DFT results

crystal; symmetry; theory; result
KRb3Cs4Br8; #166; r²SCAN+rVV10; "unsigned quadrupole coupling constant (QCC) of K 0.451 MHz; highest zero-field quadrupole resonance frequency of the K nuclei 0.226 MHz"
BiSc6Sb3As2; #12; r2SCAN meta-GGA; "unsigned quadrupole coupling constant (QCC) of As 8.70 MHz; highest zero-field quadrupole resonance frequency of the As nuclei 4.43 MHz"
Ba2Cu3ScO6; P4/mmm; r²SCAN+U; "unsigned quadrupole coupling constant (QCC) of Sc 1.17 MHz; highest zero-field quadrupole resonance frequency of the Sc nuclei 0.251 MHz"
NaKAs2O6; #15; r2SCAN meta-GGA; "unsigned quadrupole coupling constant (QCC) of Na 4.64 MHz; highest zero-field quadrupole resonance frequency of the Na nuclei 2.33 MHz; As-site Vzz -19.7 ×10²¹ V/m²; arsenic electric field gradient (EFG) asymmetry parameter 0.53; unsigned quadrupole coupling constant (QCC) of As 148 MHz; highest zero-field quadrupole resonance frequency of the As nuclei 77.4 MHz"
Co2BaAsP; #107; r2SCAN meta-GGA; "unsigned quadrupole coupling constant (QCC) of Co 17.4 MHz; highest zero-field quadrupole resonance frequency of the Co nuclei 3.63 MHz; As-site Vzz -0.21 ×10²¹ V/m²; arsenic electric field gradient (EFG) asymmetry parameter 0.00; unsigned quadrupole coupling constant (QCC) of As 1.61 MHz; highest zero-field quadrupole resonance frequency of the As nuclei 0.803 MHz"
KMgAsI6; P312; r²SCAN+rVV10; "unsigned quadrupole coupling constant (QCC) of Mg 0.057 MHz; highest zero-field quadrupole resonance frequency of the Mg nuclei 0.017 MHz; As-site Vzz 0.008 ×10²¹ V/m²; arsenic electric field gradient (EFG) asymmetry parameter 0.00; unsigned quadrupole coupling constant (QCC) of As 0.058 MHz; highest zero-field quadrupole resonance frequency of the As nuclei 0.029 MHz"
InCu2Pd6; #12; r2SCAN meta-GGA; "unsigned quadrupole coupling constant (QCC) of In 102 MHz; highest zero-field quadrupole resonance frequency of the In nuclei 17.0 MHz"
KVPS5; C2/m; r²SCAN+rVV10; "unsigned quadrupole coupling constant (QCC) of V 6.28 MHz; highest zero-field quadrupole resonance frequency of the V nuclei 1.35 MHz; P-site Vzz -1.95 ×10²¹ V/m²; phosphorus electric field gradient (EFG) asymmetry parameter 0.92"
C2H5CuINS; P31c; r²SCAN+rVV10; "unsigned quadrupole coupling constant (QCC) of Cu 18.0 MHz; highest zero-field quadrupole resonance frequency of the Cu nuclei 9.07 MHz; S-site Vzz 16.8 ×10²¹ V/m²; sulfur electric field gradient (EFG) asymmetry parameter 0.15; unsigned quadrupole coupling constant (QCC) of S 28.3 MHz; highest zero-field quadrupole resonance frequency of the S nuclei 14.2 MHz"
NbHfGe2Sb2; #99; r2SCAN meta-GGA; "unsigned quadrupole coupling constant (QCC) of Nb 45.9 MHz; highest zero-field quadrupole resonance frequency of the Nb nuclei 7.65 MHz; Ge-site Vzz -14.9 ×10²¹ V/m²; germanium electric field gradient (EFG) asymmetry parameter 0.07; unsigned quadrupole coupling constant (QCC) of Ge 70.5 MHz; highest zero-field quadrupole resonance frequency of the Ge nuclei 11.8 MHz"
Al2NiGeO6; #146; r²SCAN+U; "unsigned quadrupole coupling constant (QCC) of Ge 6.07 MHz; highest zero-field quadrupole resonance frequency of the Ge nuclei 1.01 MHz"
BiLuO3; #148; r2SCAN meta-GGA; "unsigned quadrupole coupling constant (QCC) of Bi 325 MHz; highest zero-field quadrupole resonance frequency of the Bi nuclei 54.1 MHz; O-site Vzz 3.87 ×10²¹ V/m²; oxygen electric field gradient (EFG) asymmetry parameter 0.74; unsigned quadrupole coupling constant (QCC) of O 2.40 MHz; highest zero-field quadrupole resonance frequency of the O nuclei 0.662 MHz"
LiZnNiF6; P42nm; r²SCAN+U; "unsigned quadrupole coupling constant (QCC) of Zn 10.4 MHz; highest zero-field quadrupole resonance frequency of the Zn nuclei 2.99 MHz; Ni-site Vzz 14.1 ×10²¹ V/m²; nickel electric field gradient (EFG) asymmetry parameter 0.28; unsigned quadrupole coupling constant (QCC) of Ni 55.4 MHz; highest zero-field quadrupole resonance frequency of the Ni nuclei 28.1 MHz"
PuCaNaF6; #143; r²SCAN+U; "unsigned quadrupole coupling constant (QCC) of Ca 0.335 MHz; highest zero-field quadrupole resonance frequency of the Ca nuclei 0.066 MHz"
Sb2(SO4)3 (antimony trisulfate); #167; r2SCAN meta-GGA; "unsigned quadrupole coupling constant (QCC) of S 6.58 MHz; highest zero-field quadrupole resonance frequency of the S nuclei 3.50 MHz"
Ti2LiN3; #71; r2SCAN meta-GGA; "unsigned quadrupole coupling constant (QCC) of Ti 9.51 MHz; highest zero-field quadrupole resonance frequency of the Ti nuclei 2.01 MHz"
Hg2BrCl; #107; r²SCAN+rVV10; "unsigned quadrupole coupling constant (QCC) of Cl 25.1 MHz; highest zero-field quadrupole resonance frequency of the Cl nuclei 12.5 MHz"
Zn2Zr5Sb; #140; r2SCAN meta-GGA; "unsigned quadrupole coupling constant (QCC) of Sb 63.3 MHz; highest zero-field quadrupole resonance frequency of the Sb nuclei 19.0 MHz"
Sn4InMg3Sr2; #115; r2SCAN meta-GGA; "unsigned quadrupole coupling constant (QCC) of In 55.0 MHz; highest zero-field quadrupole resonance frequency of the In nuclei 9.17 MHz"
Rb2KCmF6; #14; r2SCAN meta-GGA; "unsigned quadrupole coupling constant (QCC) of K 1.12 MHz; highest zero-field quadrupole resonance frequency of the K nuclei 0.569 MHz"
AlGa4Pd3La2; #115; r2SCAN meta-GGA; "unsigned quadrupole coupling constant (QCC) of Al 5.42 MHz; highest zero-field quadrupole resonance frequency of the Al nuclei 1.63 MHz"
Zr2SbS; #160; r2SCAN meta-GGA; "unsigned quadrupole coupling constant (QCC) of S 2.33 MHz; highest zero-field quadrupole resonance frequency of the S nuclei 1.16 MHz"
Bi2PrO4Br; #123; r2SCAN meta-GGA; "unsigned quadrupole coupling constant (QCC) of O 4.73 MHz; highest zero-field quadrupole resonance frequency of the O nuclei 1.28 MHz; Br-site Vzz 1.11 ×10²¹ V/m²; bromine electric field gradient (EFG) asymmetry parameter 0.00; unsigned quadrupole coupling constant (QCC) of Br 8.32 MHz; highest zero-field quadrupole resonance frequency of the Br nuclei 4.16 MHz"
CrMn2Tl3S6; #12; r2SCAN meta-GGA; "unsigned quadrupole coupling constant (QCC) of Cr 2.19 MHz; highest zero-field quadrupole resonance frequency of the Cr nuclei 1.10 MHz"